DFT results

r²SCAN run on Li6S2Se (space group I4/mmm), +0.75% (001) biaxial strain finished: energy difference ΔE with respect to the unstrained lattice = 0.516 meV atom⁻¹, average in-plane stress (tensile positive) = 0.674 GPa
DFT-LDA run on Rb2KAt3 (space group P-3m1) finished: atomic volume = 46.7 Å³/atom
MEAM (force field) run on Cr2Co (space group Fd-3m) finished: atomic volume = 12.9 Å³/atom
HSE run on ZrTiSi (zirconium titanium silicide) (space group I4/mmm) finished: E_f = -0.83 eV atom⁻¹
HISS run on PbGe4SeTe4 (space group I4/mmm) finished: electron effective mass m* = 0.08 mₑ
OFR2 run on IrRhZnAl (space group F-43m), -1.6% biaxial strain in the (110) plane finished: atomic volume = 13.0 Å³/atom
r²SCAN run on Ca4NPTe (space group Cmcm) (remark: without LO-TO splitting) finished: highest Γ-point phonon frequency = 502 cm-1
DFT-LDA run on W-Ru-Pt-Pd compound WRuPtPd (space group Pmmm) (remark: doubtful: it includes the strain energy of another functional's geometry) finished: E_f = -0.05 eV atom⁻¹
HSE run on Ru-Al compound Ru7Al (space group Fm-3m) finished: lowest zone-center optical phonon frequency (negative if imaginary) = -120.5 cm-1
HSE run on LuIn2S4 (lutetium indium sulfide) (space group Imma) finished: near-Fermi-level density of states (DOS, window half-width ≈ 0.4 eV) = 0.271 states/eV per atom
rev-vdW-DF2 run on FrCsKLaI6 (space group F-43m) (remark: doubtful: the cell and its end members may not have kept one structure) finished: mixing energy relative to Fr2KLaI6 and Cs2KLaI6 in the Fm-3m structure = 0.033 meV atom⁻¹
r²SCAN run on magnesium monoxide (space group F-43m), with the lattice vectors of ZnO finished: theoretical minimum direct band gap = 4.330 eV; vs expt.: unstrained MgO (rock salt, Fm-3m): band gap = 7.7 eV